We ran vdW-DF3-opt1 on Cs₂MgPbCl₆ (Fm3̄m) and found that its ΔE_f is -1.96 eV/atom.

We ran r2SCAN+D3(BJ) on SrMg2Sb2O8 (R-3) and found that its effective mass of electrons is 0.38 m₀.

When InB3As4 (R3m) (at 10 GPa) is calculated with hybrid DFT (HSE06), the calculated energy gap is 0.00 eV.

We ran SevenNet-l3i5+D3(BJ) (machine-learned potential) on Rb₂KNbO₄ (I4̄2m) and found that its ΔE_f is -2.14 eV/atom.

When Sc3AlO (Cmmm) is calculated with DFT (PBEsol) (remark: without LO-TO splitting), the highest optical phonon frequency at Γ is 511 cm^-1.

When Cd₃Sb₂ (P3̄m1) (fixed In₃Sb₂ cell) is calculated with OFR2, the density of states within about 0.2 eV of the Fermi energy is 0.431 states/eV per atom.

When ZrSn₃S₈ (R3̄m) (fixed ZrSn₃Se₈ cell) is calculated with sX-LDA, the calculated energy gap is 1.01 eV.

When LaY2Cd (P4/mmm) is calculated with PET-MAD-S 1.6 (machine-learned potential), the bulk modulus K is 42 GPa.

When Be₅Ti (P6/mmm) (fixed Be₅Hf cell) is calculated with DFT (PBEsol), the density of states within about 0.2 eV of the Fermi energy is 0.338 states/eV per atom, the direction-averaged ω_p is 3.161 eV, the in-plane Drude plasma frequency is 3.138 eV, the unscreened plasma frequency along c is 3.207 eV, the direction-averaged ρλ is 18.33 10⁻¹⁶ Ω m² and the ab-plane ρ × λ is 17.71 10⁻¹⁶ Ω m².

When Ba2AuO2Br (R-3m) is calculated with MACE-MPA-0 (machine-learned potential), the bulk modulus K is 36 GPa.

We ran DFT (r2SCAN) on ordered Mg₀.₅Zn₀.₅S₀.₂₅Se₀.₇₅ (P3m1) and found that its volume is 23.6 Å3/atom.

When eta-AuSn₄ (Ccce) (-0.8% axial strain in the [001] direction) is calculated with DFT (r2SCAN) (remark: without LO-TO splitting), the highest optical phonon frequency at Γ is 137 cm^-1.

When SnSeTe (P-3m1) is calculated with DFT-LDA, the volume is 26.1 Å3/atom.

When Pd (+0.8% axial strain in the [111] direction) is calculated with MACE-MPA-0 (machine-learned potential), the elastic strain energy is 0.576 meV per atom and the stress along the uniaxial loading direction (positive for tension) is 1.488 GPa.

When ScZnAsO (R-3m) is calculated with MACE-MPA-0 (machine-learned potential), the lowest q = 0 optical phonon frequency ν_opt (minus sign if imaginary) is 79.75 cm^-1.

When LiNbO3-type ZnSnO₃ (ε_biax = +3% in the (112̄0) plane, all other strains zero) is calculated with PET-OMAD-S+D3(BJ) (machine-learned potential), the elastic strain energy is 23.50 meV per atom and the mean biaxial stress (tension positive) is 10.53 GPa.

When LaRu (P63/mmc) is calculated with DFT (r2SCAN), the volume is 25.5 Å3/atom.

When NiPt₃ (Pmmm) (fixed NiCu₃ cell) is calculated with BLYP, the density of states within about 0.2 eV of the Fermi energy is 1.329 states/eV per atom.

When Na6OS2 (P-3m1) is calculated with DFT (r2SCAN), the lowest q = 0 optical phonon frequency ν_opt (minus sign if imaginary) is -82.81 cm^-1, the average high-frequency dielectric constant is 3.487, the directionally averaged long-wavelength refractive index is 1.867 and the n_e − n_o is 0.016.

We ran SOGGA on ordered In₀.₅Ga₀.₅As₀.₂₅Sb₀.₅P₀.₂₅ (Pm) and found that its ΔE_f is -0.08 eV/atom.

We ran DFT (PBEsol) on Cd2Zn2SeTe3 (P-4m2) and found that its bulk modulus K is 48 GPa.

We ran GFN1-xTB (tight binding) on SnGeSi4 (I-4m2) (-0.75% biaxial strain in the (001) plane) and found that its volume is 23.6 Å3/atom.

We ran r2SCAN-L on CuAlTe₂ (R3m) and found that its volume is 27.7 Å3/atom.

We ran rev-vdW-DF2 on Nb2Se5 (C2/c) and found that its volume is 24.2 Å3/atom.